{"compound": "cubic ZnRhZrMg(1 1 0) surface", "space_group": "F-43m, No. 216", "system": "4.5 Å thick film", "method": "MACE-MPA-0 (machine-learned potential)", "surface energy [J/m²]": 1.17}
{"compound": "trigonal PbMnTeO6(11-20) surface", "space_group": "P312, No. 149", "system": "10.2 Å thick film", "method": "HSE06", "remark": "not the ground state", "surface energy [J/m²]": 1.02}
{"compound": "monoclinic TaLi2O3(0 1 0) surface", "space_group": "C2/m, No. 12", "system": "13.2 Å thick film", "method": "LAK", "remark": "doubtful: it includes the strain energy of another functional's geometry", "surface energy [J/m²]": 1.84}
{"compound": "BaAuO2", "space_group": "R-3m", "system": "(10-10) surface, 10.9 Å film", "method": "WC", "remark": "doubtful: it includes the strain energy of another functional's geometry", "surface energy [J/m²]": 0.65}
{"compound": "Pd2AgSn2", "space_group": "P-3m1", "system": "(10-10) surface, 11.8 Å film", "method": "MS-B86bl", "remark": "doubtful: it includes the strain energy of another functional's geometry", "surface energy [J/m²]": 1.17}
{"compound": "orthorhombic SnCoTi(0 1 0) surface", "space_group": "Pnma, No. 62", "system": "8.1 Å thick film", "method": "optPBE-vdW", "remark": "doubtful: it includes the strain energy of another functional's geometry", "surface energy [J/m²]": 1.71}
{"compound": "rhombohedral HgSbAs(11-20) surface", "space_group": "R3m, No. 160", "system": "3.9 Å thick film", "method": "HSE06", "remark": "doubtful: it includes the strain energy of another functional's geometry", "surface energy [J/m²]": 0.28}
{"compound": "rhombohedral AlCuRu4Mo2(11-20) surface", "space_group": "R-3m, No. 166", "system": "6.4 Å thick film", "method": "SevenNet-l3i5 (machine-learned potential)", "surface energy [J/m²]": 2.21}